Calculated properties

| crystal | symmetry | system | theory | remark | result |
|---|---|---|---|---|---|
| RhCoV3Nb3 | R3, no. 146 | - | HISS | - | volume 14.6 Å³ per atom |
| MgLaNO | Pca21 | (100) surface, 14.2 Å film | HSE06 | - | calculated smallest direct gap 2.440 eV |
| Al3Au7 | P6_3mc, no. 186 | neutral Al_Au (12-fold site), 40 atoms per supercell | r2SCAN+SOC | - | density of states within about 0.4 eV of the Fermi level 0.285 states/eV per atom |
| Ba2Ga3Sn5 | P-4m2 | neutral Ba vacancy, 30-atom cell, from the pure elements | r2SCAN+SOC | doubtful: it includes the strain energy of another functional's geometry | formation energy 2.75 eV |
| RbFeO6I | P312 | (11-20) surface, 5.0 Å film | r2SCAN | - | net magnetic moment 0.44 μB per atom |
| Ta3Hf2Si4 | P2_1/c, no. 14 | neutral V_Si (next to 4 Hf, 1 Si and 4 Ta), 36 atoms per supercell | HSE06 | - | density of states within about 0.4 eV of the Fermi level 0.241 states/eV per atom |
| Al3CuNb2 | R-3m, no. 166 | neutral Cu_Al, 24-atom supercell, referenced to the pure elements | optB88-vdW | doubtful: it includes the strain energy of another functional's geometry | formation energy 0.77 eV |
| (010) Zn2CdTe3 surface | Imm2, no. 44 | 19.7-Å-thick slab | HSE06 | - | electron affinity 3.60 eV |
| (101) Ga5YLa4 surface | P4/mmm, no. 123 | 14.4-Å-thick slab | r2SCAN | - | surface energy 1.17 J/m² |
| (0001) InPt3 surface | P6_3/mmc, no. 194 | 9.2-Å-thick slab | r2SCAN+rVV10 | - | work function 5.22 eV |
| BiYO2I2 | - | Se_I (next to 1 Bi, 4 I, 4 O and 4 Y) in a sheet, 1 out of 8 | r2SCAN | doubtful | ionization potential 6.49 eV |
| Hf3TiNi2Si4 | Amm2 | - | SCAN | - | density of states within about 0.4 eV of the Fermi level 0.412 states/eV per atom |